Simulation summary

Crystal & Symmetry & Case & Method & Computed lowest direct band-gap energy E$_{dir}$ [eV] & measured \\
\hline
scheelite-type BaMoO$_{4}$ (001) surface & I4$_{1}$/a & film thickness 6.3 Å & HSE06 & 5.663 & bulk BaMoO4 (scheelite, I41/a): optical gap = 4.5 eV (powder, ball-milled 5 h at 500 rpm, crystallite size 24 nm, UV-Vis absorption) \\
okayamalite (Ca$_{2}$B$_{2}$SiO$_{7}$) & - & (100) surface plane, film thickness 10.6 Å & optB88-vdW & 4.598 & - \\